Computed values

With GGA-PBE, we obtain for Sc4Ni5Sn4 (space group P-43m, cubic) a theoretical density of 6.62 g/cm^3, an atomization energy per atom of 4.68 eV atom⁻¹ and a Fermi-level density of states of 0.86 per eV per atom. Calculations on CsCl-type MgRh with r²SCAN yield a theoretical density of 7.16 g/cm^3, an atomization energy per atom of 4.04 eV atom⁻¹ and a Fermi-level density of states of 0.449 per eV per atom. Calculations on KRe3O2N4 (space group Amm2, orthorhombic) with r²SCAN yield a mean atomic volume of 14.3 Å^3/atom. Calculations on CuFeO(PO4) (space group C2/c) with r2SCANh yield an Eg (r2SCANh) of 2.69 eV and a difference between the direct and fundamental band gaps (r2SCANh) of 0.00 eV. With r2SCAN+U, we obtain for Na2MnF5 (space group P4/mcc, tetragonal) a largest site-resolved magnetic moment of 3.29 μ_B, a Js of 0.00 T and an energy gain of the FM state over the most stable alternative spin configuration of -56.4 meV per magnetic atom. With r²SCAN, we obtain for Ca2LaAu (space group Pmn21) a mean atomic volume of 33.0 Å^3/atom. With r2SCAN+rVV10, we obtain for AgHgSCl (space group Pmma, orthorhombic) a mean atomic volume of 24.5 Å^3/atom. With GGA-PBE, we obtain for Na2BaTiSe4 (space group Fddd, orthorhombic) an E_form of -1.39 eV atom⁻¹.